Computed values

NbTe5 (space group Cmcm) / r2SCAN / ratio of the second-greatest to the greatest of the three principal plasma energies: 0.91 / share of sunlight that a flat surface absorbs: 50 % / transmittance of daylight through a film 10 nm thick: 31 % / plasmonic quality −ε1/ε2 at 633 nm: 0.00 / reflectance at 633 nm: 44 % / contrast of the reflectance between polarisations at 633 nm: 21 points
Ti8Si (space group I4/mmm) / r2SCAN / ratio of the second-greatest to the greatest of the three principal plasma energies: 0.94 / share of sunlight that a flat surface absorbs: 39 % / transmittance of daylight through a film 10 nm thick: 24 % / plasmonic quality −ε1/ε2 at 633 nm: 0.12 / reflectance at 633 nm: 55 % / contrast of the reflectance between polarisations at 633 nm: 1 points
Sr4LaTe5 (space group I4/m) / r2SCAN+rVV10 / ratio of the second-greatest to the greatest of the three principal plasma energies: 0.89 / share of sunlight that a flat surface absorbs: 78 % / transmittance of daylight through a film 200 nm thick: 53 % / plasmonic quality −ε1/ε2 at 555 nm: 0.00 / reflectance at 555 nm: 17 % / contrast of the reflectance between polarisations at 555 nm: 0 points
FeCo6 (space group C2/m) / r2SCAN / ratio of the second-greatest to the greatest of the three principal plasma energies: 0.99 / share of sunlight that a flat surface absorbs: 30 % / transmittance of daylight through a film 10 nm thick: 29 % / plasmonic quality −ε1/ε2 at 633 nm: 0.17 / reflectance at 633 nm: 48 % / contrast of the reflectance between polarisations at 633 nm: 2 points